DFT results

rhombohedral Bi2Se3, Hf_Bi defect by r2SCAN+rVV10 → nearest-neighbour Hf–Se distance, charge state +1 2.67 Å, Hf displacement from the ideal lattice site, charge state +1 0.18 Å